Crystal & Space group & Functional & Volume-normalized absorption cross section of a small nanosphere in water (400–700 nm) [μm²/μm³] & Volume-normalized absorption cross section of a small nanosphere in water (700–1350 nm) [μm²/μm³] \\
\hline
Mg$_5$In & Cmmm, #65 & r²SCAN & 5.9 & 1.4 \\
Y2ScGe2 & P4/mbm & r²SCAN & 15 & 5.3 \\
Zr$_2$AlSn$_3$ & Amm2, #38 & r²SCAN & 9.7 & 4.4 \\
Ca$_2$PtAl$_4$Ge$_2$ & I4/mmm, #139 & r²SCAN & 8.3 & 4.1 \\
YScPdCu & Amm2, #38 & r²SCAN & 26 & 6.0 \\
Sc$_2$Pd$_3$Ga & P-3m1, #164 & r²SCAN & 25 & 5.8 \\
Ti$_3$GeC & Cmcm, #63 & r²SCAN & 14 & 6.0 \\
Ba$_3$Au$_2$As$_4$ & C2/m, #12 & r²SCAN+rVV10 & 14 & 6.3 \\
Sc5Au2Si2 & Cmce & r²SCAN & 20 & 6.6 \\
half-Heusler DyPtBi & - & r²SCAN & 11 & 2.4 \\
La$_8$AuIn$_2$ & C2/m, #12 & r²SCAN & 15 & 4.0 \\
WNi$_2$Ir & I-4m2, #119 & r²SCAN & 6.8 & 3.3 \\
La$_2$ScIr$_4$Ge$_3$ & P-4m2, #115 & r²SCAN & 11 & 6.6 \\
TiCrMn$_2$ & Fm-3m, #225 & r²SCAN & 17 & 5.9 \\
Mg$_2$Al & Cmcm, #63 & r²SCAN & 4.9 & 1.4 \\
AgCuSn$_2$Se$_4$ & Fmm2, #42 & r²SCAN+rVV10 & 13 & 4.9 \\
Sr$_4$Zn$_3$In & I4/mmm, #139 & r²SCAN & 34 & 7.4 \\
Ca$_2$Ni$_4$AlSn$_3$ & P-4m2, #115 & r²SCAN & 28 & 6.5 \\
Ba2USe2S2 & I4/mmm & r²SCAN+rVV10 & 2.9 & 1.3 \\
Ca$_4$Sb$_3$ & I-43d, #220 & r²SCAN+rVV10 & 7.8 & 12 \\
BaYbMgAs$_2$ & Cmc2$_1$, #36 & r²SCAN+rVV10 & 6.6 & 3.1 \\
Ca3Ge2N2 & P21/m & r²SCAN & 9.6 & 8.4 \\
La$_2$Pd$_5$Pt$_5$ & Pmmm, #47 & r²SCAN & 14 & 4.4 \\
Ca$_2$Cu$_3$AuGe$_4$ & P-4m2, #115 & r²SCAN & 26 & 4.4 \\
AgAu$_2$AlTe$_4$ & I-42m, #121 & r²SCAN+rVV10 & 10 & 25 \\
C1b MgAgAs & - & r²SCAN & 8.8 & 2.0 \\
VMoP$_2$ & P-3m1, #164 & r²SCAN & 12 & 4.5 \\
ZrTiSbAs & P-3m1 & r²SCAN & 13 & 5.7 \\
LaCoGa$_4$ & Cmcm, #63 & r²SCAN & 13 & 4.4 \\
Y2Mg2Zn15 & R-3m & r²SCAN & 9.1 & 4.0 \\
Nb$_{12}$Ga$_3$Si & Pmmm, #47 & r²SCAN & 11 & 4.6 \\
LaYMg$_2$Au$_4$ & R-3m, #166 & r²SCAN & 29 & 4.8 \\